Calculated properties

1. ordered Mg₀.₂₅Hg₀.₇₅Te (#215): r2SCAN meta-GGA (remark: without LO-TO splitting) highest optical phonon frequency at Γ 244 cm⁻¹